Computed values

OH-terminated m-HfO2(-111) (terminal OH: 2.3 nm⁻², bridging OH: 2.3 nm⁻²), C atom (bonded to 3 H and Si) of intact adsorbed SiMeCl3, adsorbed at a surface density of 0.76 × 10¹⁴ per cm² by PBEsol ΔSCF on r2SCAN+rVV10 geometries (remark: its lab check passed, but had no case like this; at best metastable, as a reacted form is lower) → C 1s BE (vs. E_vac of the adsorbate-free surface, one-point calibration to experiment) 289.55 eV
alpha-quartz silicon(IV) oxide (P3221), Zr-Cu pair (Zr_Si–Cu_i), charge +2, spin 1/2, about C1 symmetry, nucleus: Cu with 4 O at 1.88 to 2.28 Å, part of the defect and with the most spin by PBEsol on HSE06 geometries → site spin magnetisation (Voronoi-cell integration) 0.608 electrons
cubic yttrium(III) oxide (Ia-3), Ge-Hf pair (Ge_Y–Hf_Y), charge 0, on the Y site with 6 O at 2.28 Å and the Y site with 6 O at 2.25 to 2.33 Å, atom: Ge with 3 O at 2.00 to 2.05 Å, part of the defect by HSE06 ΔSCF on r2SCAN geometries (remark: such values missed their lab check) → Ge 2p XPS chemical shift vs. Ge on the Y site (q = +1) -1.58 eV
β-Si3N4(0001) with NH2 at 6.0 × 10¹⁴ cm⁻² and NH at 6.0 × 10¹⁴ cm⁻², reaction N-H* + Ti(C5Me5)(OMe)3 → N-Ti(C5Me5)(OMe)2* + MeOH (first ligand exchange), slab area 1.50 nm² per cell by RPBE//r2SCAN+rVV10 (remark: not checked against measurements) → adsorption energy E_ads of the reactant (negative = exothermic) 0.34 eV, energy of the separated products relative to the separated reactants 1.64 eV, energy change on going from infinitely separated reactants to surface-bound products, before any desorb 1.68 eV, gaseous product desorption energy -0.04 eV
B-Nb2O5 (C2/c), Cd on Nb's site by r2SCAN with HSE06 band edges (remark: the host's gap is unsure; the carriers probably lie mostly on the host's atoms) → (+/3-) CTL above the VBM 1.53 eV, (+/3-) CTL below the CBM 2.53 eV
the reaction Al(CH3)2* → Al(CH3)* + CH3* on Al/Co-terminated CoAl(110) precovered with 14.3 Al per nm², 0.91 nm² cell by harmonic transition-state theory on r2SCAN+rVV10//rev-vdW-DF2 (remark: the same calculation in rev-vdW-DF2 missed its lab check on clean surfaces' barriers; no saddle, as the path falls straight to the products; the slab's lower magnetic state isn't used) → 300 °C reverse rate constant per site at unit coverages, log10(k/s⁻¹) 2.4
polar orthorhombic Pca2_1 phase of ZrO2 with 12.5% of its cations replaced by Al clustered on neighbouring sites and 3.12% of its O sites vacant for charge compensation, tetragonal-phase-mediated homogeneous ferroelectric switching, Zr28Al4O62 supercell, zero external stress by r2SCAN+rVV10 (remark: not checked against measurements; the tetragonal structure is distorted; the reversed state isn't stable) → energy barrier to the tetragonal phase 14.9 meV per formula unit
amorphous SiO2 film on a monolayer of MoS2, O vacancy (charge +2; 1.8 Å into the amorphous SiO2 from the interface; nearest its centre are O at 1.9 Å, O at 2.4 Å and Si at 2.6 Å) in a stack by PBEsol on HSE06+D3(BJ) geometries (remark: atoms' shifts narrowly missed their lab check; one small model of the interface; includes a wider rearrangement of the stack) → change in initial-state O 1s binding energy caused by the defect at one atom 1.9 Å from its centre 1.84 eV, change in initial-state O 1s binding energy caused by the defect at one atom 2.4 Å from its centre 1.74 eV, change in initial-state Si 2p binding energy caused by the defect at one atom 2.6 Å from its centre 1.85 eV, change in initial-state Si 2p binding energy caused by the defect at one atom 2.7 Å from its centre 2.19 eV, change in initial-state O 1s binding energy caused by the defect at one atom 2.7 Å from its centre 1.30 eV, change in initial-state Si 2p binding energy caused by the defect at one atom 2.8 Å from its centre 2.00 eV
cubic nickel monoaluminide (Pm-3m), randomly placed Mg atoms on Al sites, 11.8 defects per 100 lattice sites, i.e. 24% of the Al sublattice, static lattice, directionally averaged by PBEsol + Kubo-Greenwood → residual electrical resistivity 6.0 μΩ cm, residual electrical resistivity normalized by defect concentration 0.51 μΩ cm per % of sites
AlH(CH3)2 adsorbed on Al-terminated Al3Ti(110) precovered with 17.1 Al per nm², 1.4 nm² cell by r2SCAN+rVV10//rev-vdW-DF2 (remark: the same calculation in rev-vdW-DF2 missed its lab check on clean surfaces) → ΔE_ads (negative for stable adsorption) -1.31 eV
Si(100)-(2×1):H with one H on each dimer atom, etch step I(g) → I (on its neighbour Si), with the surface's Si-Si (the named bond) parted, and Si-H formed (the first reaction of I• near the Si-Si dimer bond of (*Si)2(*SiH)SiI), 1.18 nm^2 surface supercell by HSE06-D3(BJ)//r2SCAN+rVV10 with a ωB97M-V cluster correction (remark: r2SCAN+rVV10 missed its lab check on barriers; a barrierless path may exist; another bond may react more easily; semilocal DFT tends to lower or remove radicals' barriers; the etchant has already bound at the start; the saddle may be that of another motion) → activation barrier relative to the initial state 0.08 eV, E_a,overall (largest rise from any state to a later one) 0.08 eV
CH3CH2O adsorbed on the Rh(111) surface with 1.9 preadsorbed Cp ligands per nm², cell cross-section 1.57 nm^2 by RPBE//rev-vdW-DF2 (remark: the same calculation in rev-vdW-DF2 missed its lab check on clean surfaces) → formation energy (gas-phase references: CH4, H2O, H2) 2.60 eV
a-GaZnO (Ga:Zn = 5:1), O atom (bonded to 3 Ga at 1.83 to 1.97 Å), pristine, quenched model 7 by DFT-r2SCAN (remark: such values missed their lab check; a learned potential made the glass) → ¹⁷O quadrupole coupling C_Q (eQV_zz/h) 5.32 MHz, asymmetry parameter η of the electric field gradient tensor 0.29
bare GaAs(110), etch step *AsH2 + *AsH → *As + AsH3(g) (AsH3 forming from AsH2 and a neighbouring AsH; once the site has reacted with 3 HCl), 1.35 nm² cell by transition-state theory on HSE06-D3(BJ)//r2SCAN+rVV10 (remark: not checked against measurements; the initial surface may have a lower form; the products lie above the transition state) → common logarithm of the barrier-crossing rate coefficient in s⁻¹ at 25 °C -14.0, common logarithm of the barrier-crossing rate coefficient in s⁻¹ at 250 °C -2.0, common logarithm of the barrier-crossing rate coefficient in s⁻¹ at 600 °C 4.4
InSb (F-43m) with C on 1.56% of the Sb sites (2.3×10²⁰ cm⁻³), periodic array of neutral dopants, at the undoped r2SCAN+rVV10 lattice, no spin-orbit coupling by LAK on r2SCAN geometries (remark: not checked against measurements) → relative band velocity at E_F (doped/undoped, with the dopant-array band-folding correction) 0.98, spectral weight of the unfolded band at the Fermi surface 97 %, proportion of the band's wavefunction weight on C sites at E = E_F 0.5 %, band weight on replaced host atom (undoped, at FS) 1.2 %
adsorbed Ni monomer on Al(111) stretched biaxially by 1.5% by transition-state theory on PBEsol with r2SCAN+rVV10's prefactor (remark: not checked against measurements; only a scale, as the barrier is under 3 kT) → jump rate per path along the easiest diffusion direction at 250 °C 2e+11 s⁻¹, jump rate per path along the easiest diffusion direction at 400 °C 3.7e+11 s⁻¹
V_O + N near the interface of o-Hf0.5Zr0.5O2(100) on amorphous Al2O3, 0.7 Å from interface 1 on the amorphous Al2O3 side by TASK (remark: one site in one model; the glass itself may hold the carrier; the passivant doesn't stay bonded at the defect; the defect moves or rebonds away from this site; includes a wider rearrangement of the stack; the same calculation in HSE06 missed its lab check) → trap energy above the o-Hf0.5Zr0.5O2 valence band maximum, +4/+2 transition 0.69 eV
pristine Ru(0001), band of the N-C stretch of CH2 bonded to N and Ru (mixed with the N-C stretch of CH3 bonded to N; one mode per cell) at the reacting site after the step NMe2* → MeN=CH2* + H* (earlier: NMe2 is adsorbed alone), supercell cross-section 1.0 nm² by r2SCAN+rVV10 (remark: the product may have lower forms) → mean bond distance of the stretching bonds 1.441 Å, longitudinal Cartesian force constant between the bonded atoms 20.3 eV/Å², share of the assigned vibration in the band 40 %
Ru2Al3 (I4/mmm), Au on Ru's site, rich limits set by the pure elements or spontaneous vacancies, ignoring other compounds by optB86b-vdW on r2SCAN geometries (remark: not checked against measurements) → solution energy of Au under Ru-rich conditions, relative to bulk Au 0.62 eV, solution energy of Au under Al-rich conditions, relative to bulk Au -1.06 eV
Ge–Si bond cleavage in Ge(SiH3)(OH)F-SiH3 (a cluster model of SiGe) by OH⁻ in aqueous solution, explicit solvation by 3 further H2O, 1 mol dm⁻³ etchant, by an associative mechanism by PBE0-D3(BJ)/SMD//B3LYP-D4 (remark: this method missed its lab check; the change with temperature is unreliable; ωB97M-V's barriers for Ge and SiGe are far above those from measured etch rates) → decadic logarithm of the Eyring–Polanyi rate per bond in s⁻¹ at 80 °C with etchant at 1 mol dm⁻³ 0.7
β-ZrF4 (100) surface, ligand transfer F* + SiFCl3 → Cl* + SiF2Cl2, which hands Cl to a top Zr atom (originally bonded to 6 F), 1.54 nm^2 surface supercell by transition-state theory on rev-vdW-DF2//r2SCAN+rVV10 (remark: r2SCAN+rVV10 missed its lab check on barriers) → log10 of the reaction rate per free site (s⁻¹) from the gas at 1 Torr and 150 °C -6.9, log10 of the reaction rate per free site (s⁻¹) from the gas at 1 Torr and 250 °C -5.6, log10 of the reaction rate per free site (s⁻¹) from the gas at 1 Torr and 350 °C -4.7, log10 of the surface reaction rate constant in s⁻¹ at 150 °C, from the adsorbed state 0.0, log10 of the surface reaction rate constant in s⁻¹ at 250 °C, from the adsorbed state 2.2, log10 of the surface reaction rate constant in s⁻¹ at 350 °C, from the adsorbed state 3.8
a free-standing (110) film of 8 cation layers cut from monoclinic (P21/c) Hf0.5Zr0.5O2, Hf and Zr in alternate planes, with 3 × (O added as a peroxide) on each face per 38 Å² cell by r2SCAN+rVV10 (remark: not checked against measurements; rough) → triplet–singlet energy difference (positive when the singlet is lower) 3.2 eV
a-InGaO (In:Ga = 3:1), Ga atom (with a share of the trapped electrons; neighbours O at 1.85, 1.88 and 1.95 Å; nearest metal In at 2.96 Å; 3.04 Å from the defect) at interstitial H (charge -1; as a hydroxyl; nearest metals Ga at 2.3 Å, In at 2.6 Å, In at 2.8 Å, Ga at 3.0 Å and In at 3.3 Å) by HSE06 on r2SCAN geometries (remark: such values missed their lab check; a learned potential made the glass; the structure isn't a minimum in HSE06; it may ionize in a larger cell; metals trap two of the electrons, and in HSE06 such forms are almost never as stable as charge +1; includes a lasting rearrangement of the glass) → nuclear quadrupole coupling constant C_Q of ⁷¹Ga 15.3 MHz, asymmetry parameter η of the electric field gradient tensor 0.66
RhCl3 adsorbed on Si-terminated MnP-type RhSi(011) (axes b < a < c) precovered with 7.6 CH3 per nm², cell cross-section 1.58 nm^2 by RPBE//rev-vdW-DF2 (remark: the same calculation in rev-vdW-DF2 missed its lab check on clean surfaces; the layer rearranges into a higher form than its reference, and a lower one may exist; the search may have missed a lower arrangement of the layer) → ΔE_ads (negative for stable adsorption) 0.16 eV
gaseous W(CO)5(py), name: pentacarbonyl(pyridine)tungsten by ωB97X-D3(BJ) → shortest W–C bond length (central atom to ligand) 1.989 Å, longest W–C distance from the central atom to a ligand 2.056 Å, interatomic distance d(W-N) 2.296 Å, C-W-C bond angle (min.) 89 deg, maximum C–W–C valence angle 178 deg, C-W-N bond angle (min.) 91 deg
bulk SiGe (F-43m) in which 3.12% of the silicon sites are occupied by manganese (impurity density 7.3×10²⁰ cm⁻³), ordered alloy phase, periodic dopants in the neutral charge state, undoped r2SCAN lattice vectors, spin-orbit effects omitted by TASK on r2SCAN geometries (remark: not checked against measurements; its carriers are neither clearly free nor bound) → spin magnetic moment per dopant atom 3.01 μB, μ(Mn) 3.96 μB, magnetic moment on the atoms neighboring Mn -0.53 μB
RuF5 adsorbed on Al/Ru-terminated RuAl(110) by detailed balance with unit sticking on rev-vdW-DF2 (remark: this method missed its lab check on binding energies) → log10(k_des/s⁻¹) at 200 °C -39.0, log10(k_des/s⁻¹) at 300 °C -29.1, log10(k_des/s⁻¹) at 400 °C -22.2
amorphous In-Zn oxide (In:Zn = 5:1), O atom (bonded to 4 In at 2.08 to 2.25 Å), defect-free, quenched sample 4 by DFT-r2SCAN (remark: such values missed their lab check; a learned potential made the glass) → ¹⁷O quadrupole coupling C_Q (eQV_zz/h) 2.31 MHz, asymmetry parameter η of the electric field gradient tensor 0.68
InAl3As4 (P-43m), Ge on As's site, an ordered alloy by DFT-HSE06 (remark: not checked against measurements) → 0–0 transition energy for electron capture starting from charge state 0 1.72 eV, reorganisation energy λ for electron capture by a centre of charge 0 0.29 eV, average phonon energy for electron capture in charge state 0 28 meV, lower bound on the electron–phonon coupling strength (Huang–Rhys S) for electron capture at defect charge 0 10.5, classical barrier height E_b for radiationless electron capture at defect charge 0 1.75 eV, vertical emission energy for radiative electron capture by the 0 state 1.43 eV
a shorted capacitor of polar (Pca21) ZrO2 (111) between Ru(0001) electrodes, 6 cation planes thick, hcp Ru strained to fit the film, abrupt single-domain model, polarization counted from cubic fluorite, with 1/2 O removed and 1/2 F added for each outermost cation at its top interface, polarized toward the top interface, at the interface that the polarization points toward by r2SCAN+rVV10 (remark: not checked against measurements) → signed distance from the film's outermost cation plane to its outermost oxygen atom (outward positive) 0.73 Å
clean zincblende ZnS(110), etch step ClF3(g) → ClF2 (on 1 S and 1 Zn) + F (on 1 Zn) (ClF3 breaking its Cl-F bond), 1.22 nm^2 surface supercell by transition-state theory on rev-vdW-DF2//r2SCAN+rVV10 (remark: not checked against measurements; a barrierless path may exist) → log10 of the surface reaction rate constant in s⁻¹ at 25 °C, from the adsorbed state 11.1, log10 of the surface reaction rate constant in s⁻¹ at 250 °C, from the adsorbed state 11.6, log10 of the surface reaction rate constant in s⁻¹ at 600 °C, from the adsorbed state 11.9
Si0.5Ge0.5(100)-(2×1) with the dangling bond of every dimer atom saturated by one H, Mg atom (in C5H5Mg; bonded to 5 C, and to Si of the surface) of the adsorbed product of the step Si-H* + MgCp2 → Si-Mg(C5H5)* + CpH, adsorbed at a surface density of 0.82 × 10¹⁴ per cm² by HSE06 ΔSCF on r2SCAN+rVV10 geometries (remark: its lab check passed, but had no case like this; one random arrangement of the alloy; its calibration, in a metal, may not carry over; the product may have lower forms) → Mg 2p3/2 BE (vs. E_vac of the adsorbate-free surface, one-point calibration to experiment) 55.34 eV